formula; case; functional; bond length d(Br-Sb) [Å]
gaseous antimony tribromide (SbBr3); "Br atom (bonded to Sb; one of 3 alike), free gas-phase molecule"; r2SCAN+rVV10; 2.50